compound & symmetry & functional & remark & result \\
\hline
Sr2BaPbS4 & P2/m & PBEsol & - & directionally averaged hole effective mass (harmonic mean) 0.730 m0; G_VRH 29.97 GPa; aggregate Young's modulus Y (VRH) 75.61 GPa; ν (Hill average) 0.261; polycrystalline longitudinal elastic wave velocity vl 4.371 km/s \\
LiScO2 (lithium scandate) & I-42d & MGGAC & - & directionally averaged hole effective mass (harmonic mean) 3.171 m0 \\
ScIn2Ga2N5 & R3m & LDA & - & directionally averaged hole effective mass (harmonic mean) 0.382 m0 \\
Cd4Te3Se & P-43m & PBEsol & - & directionally averaged hole effective mass (harmonic mean) 0.121 m0; G_VRH 14.19 GPa; aggregate Young's modulus Y (VRH) 38.45 GPa; max. Γ phonon freq. (computed cell) 165.6 cm^-1; energy relative to the composition-weighted average of CdTe and CdSe in their F-43m forms 10.30 meV per atom; ν (Hill average) 0.354 \\
Ag2SbAlSe4 & I-4 & r2SCAN & - & directionally averaged hole effective mass (harmonic mean) 0.585 m0 \\
KSeO2Br & P2_1/m & PBEsol & doubtful & directionally averaged hole effective mass (harmonic mean) 0.587 m0 \\
Ca3BBiO3 & P63/mmc & r2SCAN & - & directionally averaged hole effective mass (harmonic mean) 0.540 m0 \\
Cd2SnSe3S & Cm & r2SCAN & doubtful & directionally averaged hole effective mass (harmonic mean) 0.466 m0 \\